* tetragonal Ag₂In₄Sn (I4mm, #107), +0.8% biaxial strain in the (100) plane: r²SCAN density of states within about 0.2 eV of the Fermi energy 0.409 states/eV per atom
* tetragonal CoAgAl₂ (P4/mmm, #123), -2% biaxial strain in the (001) plane: GGA-PBEsol density of states within about 0.2 eV of the Fermi energy 0.365 states/eV per atom, spin polarisation in the vicinity of the Fermi level 17.29 %, maximum atom-resolved spin moment 0.442 μ_B, mean in-plane stress (negative in compression) -3.017 GPa
* rhombohedral MnNi (R-3m, #166), on the lattice of RuNi: GGA-PBE density of states within about 0.2 eV of the Fermi energy 1.636 states/eV per atom, average Fermi velocity 2.345 10⁵ m/s, spin polarisation in the vicinity of the Fermi level -13.98 %, maximum atom-resolved spin moment 2.739 μ_B
* HfSnSe4, sheet, +2% uniaxial strain along a shortest lattice vector: optB86b-vdW density of states within about 0.2 eV of the Fermi energy 0.210 states/eV per atom
* CuCo2InO4 (C2/m), +2% biaxial strain in the (001) plane: GGA-PBEsol density of states within about 0.2 eV of the Fermi energy 0.489 states/eV per atom, E(ε) − E(0) 6.722 meV/atom, mean in-plane stress (negative in compression) 5.012 GPa
* hexagonal TaGe (P6₃/mmc, #194), at 4 GPa, started as wurtzite: r²SCAN density of states within about 0.2 eV of the Fermi energy 0.729 states/eV per atom, average Fermi velocity 4.522 10⁵ m/s
* Mn3Fe3Sn2 (P-6m2): GGA-PBEsol density of states within about 0.2 eV of the Fermi energy 0.784 states/eV per atom, spin polarisation in the vicinity of the Fermi level 27.30 %, maximum atom-resolved spin moment 1.874 μ_B
* monoclinic ZrTa₃WC₅ (Cm, #8), -0.75% biaxial strain in the (010) plane: GGA-PBEsol density of states within about 0.2 eV of the Fermi energy 0.324 states/eV per atom, E(ε) − E(0) 2.632 meV/atom, mean in-plane stress (negative in compression) -5.047 GPa
* trigonal Al₂Te₃ (P-3m1, #164), +2.4% uniaxial strain along [11-20]: PBE+D3(BJ) density of states within about 0.2 eV of the Fermi energy 0.328 states/eV per atom, E(ε) − E(0) 3.220 meV/atom, uniaxial stress (tension positive) 1.598 GPa
* rhombohedral ordered Ta₀.₅Nb₀.₅C (R-3m, #166), +2.25% biaxial strain in the (0001) plane: rSCAN density of states within about 0.2 eV of the Fermi energy 0.325 states/eV per atom, average Fermi velocity 7.781 10⁵ m/s
* cubic BaSrFeBiO₆ (F-43m, #216), at 2 GPa: GGA-PBEsol (remark: not the ground state; doubtful) density of states within about 0.2 eV of the Fermi energy 0.146 states/eV per atom, spin polarisation in the vicinity of the Fermi level -81.18 %
* cubic WCO₄ (F-43m, #216), at 1.5 GPa: r²SCAN density of states within about 0.2 eV of the Fermi energy 0.595 states/eV per atom
* AuGa2 (Fm-3m): GGA-PBE density of states within about 0.2 eV of the Fermi energy 0.326 states/eV per atom, average Fermi velocity 11.27 10⁵ m/s, modulus of rigidity (Hill average) 16.16 GPa, Young's modulus E in the Hill approximation 44.99 GPa, c11 83.35 GPa, c12 62.61 GPa
* trigonal CoNi₂Pd (P3m1, #156): r²SCAN density of states within about 0.2 eV of the Fermi energy 1.225 states/eV per atom, average Fermi velocity 2.840 10⁵ m/s, spin polarisation in the vicinity of the Fermi level -77.03 %, maximum atom-resolved spin moment 2.034 μ_B
* La2AsO2 (I4/mmm): GGA-PBE (remark: doubtful) density of states within about 0.2 eV of the Fermi energy 0.230 states/eV per atom
* rhombohedral Hf₄C₃N (R-3m, #166), +2.4% biaxial strain in the (11-20) plane, other dimensions held: GGA-PBEsol density of states within about 0.2 eV of the Fermi energy 0.158 states/eV per atom, mean in-plane stress (negative in compression) 13.94 GPa
* hexagonal MoReSe₄ (P-6m2, #187): DFT-LDA density of states within about 0.2 eV of the Fermi energy 0.547 states/eV per atom
* tetragonal Cu₃Au₅ (I4/mmm, #139), -1.6% uniaxial strain along [110]: GGA-PBEsol density of states within about 0.2 eV of the Fermi energy 0.282 states/eV per atom, E(ε) − E(0) 0.832 meV/atom, uniaxial stress (tension positive) -1.044 GPa
* tetragonal KLaNb₂Se₆ (P4/mmm, #123): BLYP density of states within about 0.2 eV of the Fermi energy 0.502 states/eV per atom
* monoclinic TiTaAl₆ (C2/m, #12), +2% biaxial strain in the (001) plane, other dimensions held: optB88-vdW density of states within about 0.2 eV of the Fermi energy 0.314 states/eV per atom
* monoclinic V₃Te₄ (C2/m, #12): r²SCAN density of states within about 0.2 eV of the Fermi energy 0.503 states/eV per atom, spin polarisation in the vicinity of the Fermi level 20.72 %, maximum atom-resolved spin moment 2.212 μ_B
* tetragonal AgCuIn₄ (I422, #97), +2% uniaxial strain along [001]: vdW-DF-C09 density of states within about 0.2 eV of the Fermi energy 0.396 states/eV per atom, uniaxial stress (tension positive) 0.619 GPa
* hexagonal FePtSb (P-62m, #189), at 6 GPa: vdW-DF density of states within about 0.2 eV of the Fermi energy 1.110 states/eV per atom, spin polarisation in the vicinity of the Fermi level -56.19 %, maximum atom-resolved spin moment 2.552 μ_B
* rhombohedral Co₂Ni₂Cu (R-3m, #166), +1.5% biaxial strain in the (0001) plane: GGA-PBEsol density of states within about 0.2 eV of the Fermi energy 1.130 states/eV per atom, spin polarisation in the vicinity of the Fermi level -70.66 %, maximum atom-resolved spin moment 1.654 μ_B, E(ε) − E(0) 6.803 meV/atom, mean in-plane stress (negative in compression) 6.524 GPa